DFT results

crystal, symmetry, method, remark, result
Sr2GeSiN4, I-4, r²SCAN+D3(BJ), without LO-TO splitting, highest optical phonon frequency at Γ 870 cm⁻¹
BaPbCdO2Cl2, Cm, r²SCAN, -, ε(0) 12.7
CoNi2Zn3, P4/mmm, LAK, -, DOS within ~0.2 eV of E_F 0.427 states/eV per atom
Na2TlPO4, I-42m, HSE06+BSE, -, exciton binding energy (lowest direct state) 0.853 eV; spectral position of the lowest-energy bright exciton 3.892 eV; refractive index at 589 nm including excitonic effects 1.995
ScSn2NbO6, Amm2, LMBJ, -, computed band gap E_g 2.58 eV
KZn2BO3Br2, R32, r²SCAN+D3(BJ), doubtful: it includes the strain energy of another functional's geometry, formation energy -1.98 eV/atom
SiGeO4, I41md, r²SCAN, -, "minimum optical phonon frequency ω_min at the Γ point (imaginary modes negative) 199.3 cm⁻¹; κ_l,avg (300 K) 32.96 W/(m·K); basal-plane (⊥ c) lattice thermal conductivity at T = 300 K 29.16 W/(m·K); lattice thermal conductivity κ_L along c at 300 K 40.56 W/(m·K); mean phonon thermal conductivity κ_ph at 300 K, excluding phonon-isotope scattering 34.20 W/(m·K)"
BeLi2Br4, I-42m, rSCAN, -, V/N 26.2 Å^3/atom